formula, method, result
Fd-3m LaRh2(111) on P-31m Ta2N(0001), r²SCAN+rVV10, work of separation (WoS) 3.67 J/m2; shortest interatomic distance across the interface 2.61 Å; work function of LaRh2 minus that of Ta2N -1.86 eV
Pm-3m BaNbO3(100) on Fd-3m TiW(100) [bcc (100)], r²SCAN+rVV10, work of separation (WoS) 2.98 J/m2; shortest interatomic distance across the interface 1.99 Å; work function of BaNbO3 minus that of TiW -1.54 eV
Pnma Co2Si(100) on P21/m TaS3(10-1), r²SCAN+rVV10, work of separation (WoS) 2.10 J/m2; shortest interatomic distance across the interface 2.04 Å; work function of Co2Si minus that of TaS3 -0.82 eV
ScVO4 (101) (I4_1/amd) on a BaO (100) (Fm-3m) substrate, r²SCAN+rVV10, work of separation (WoS) 1.10 J/m2; shortest interatomic distance across the interface 1.94 Å; interface dipole potential step ΔV 0.61 eV